* two WSSe layers stacked halfway between AbA BcB and AbA CaC, the top one Se-W-S and the bottom one S-W-Se from below, at 1 GPa vertical pressure, sites listed from the bottom up, capitals for anions: r²SCAN+rVV10 (remark: not checked against measurements) relative stacking enthalpy (AbA BcB set to zero) 18.14 meV per unit cell, vertical separation between the closest atomic planes of neighboring layers 3.297 Å
* cadmium telluride CdTe, Te_Cd, charge 0, atom: Te with 3 Cd at 2.76 Å, 2.8 Å from the defect: r²SCAN ΔSCF (remark: such values missed their lab check, which had only other elements) binding-energy shift of the Te 3d photoemission peak from its position in the defect-free material -0.60 eV, Te 3d initial-state CLS vs. defect-free bulk -0.64 eV, ΔE_B(Te 3d) due to final-state effects (vs. the pristine host) 0.04 eV